## triclinic tungsten sulfide selenide (WSeS) (P$\bar{1}$, No. 2), Bi replacing Se (site 1 of 2), 1 of 8 replaced
DFT-PBEsol results
remark: doubtful: it includes the strain energy of another functional's geometry
ΔE$_{sub}$: 2.45 eV

## Al3P2As (P3m1)
PET-OMat-S (machine-learned potential) results
atomic volume: 21.7 Å^3/atom

## cubic aluminium nitride (AlN) (F$\bar{4}$3m, No. 216), (110) facet, 18.6 Å thick
r²SCAN+rVV10 results
surface energy σ: 2.72 J m-2

## monoclinic ZrTi$_5$N$_6$ (C2/m, No. 12)
PET-MAD-S 1.6 (machine-learned potential) results
shear modulus (VRH average): 147.9 GPa
aggregate Young's modulus Y (VRH): 368.7 GPa

## alpha-GeTe (R3m), (11-20) surface, 4.2 Å film
HSE06@PBE results
calculated E$_{gap}$: 1.03 eV
observed: bulk GeTe (R3m): optical gap 0.8 eV (crystalline, approximate absorption edge, probably Burstein-shifted above the true gap)

## trigonal tin(IV) nitride (Sn$_3$N$_4$) (P31c, No. 159), neutral vacant N site (site 3 of 4), 28-atom simulation cell, N-rich chemical potentials
DFT-PBEsol results
E$_{form}$: 1.22 eV

## kagome iron monogermanide
PET-OMat-S (machine-learned potential) results
E$_{form}$: -0.14 eV per atom

## FeB-type titanium monosilicide (Pnma, No. 62), (010) facet, 9.1 Å thick
DFT-r2SCAN results
calculated E$_{gap}$: 0.00 eV
observed: bulk TiSi (Pnma): band gap 0 eV (metallic, no gap)